At the DFT-r2SCAN level, substitutional rhenium on an palladium site in a-Pd80Si20 (mean over sites) (remark: this method missed its lab check; a learned potential made the glass; some hops differ from the host atom's; only 1 site gave a value; sites were chosen for an easy hop of the host's atom) shows a vacancy-hop activation energy relative to Pd self-diffusion (migration barrier difference minus binding energy) of 0.29 eV.